Formula; Space group; System; Method; EA [eV]
SnPtS2Se2; P2/m; sheet, 2 layers; rev-vdW-DF2; 4.96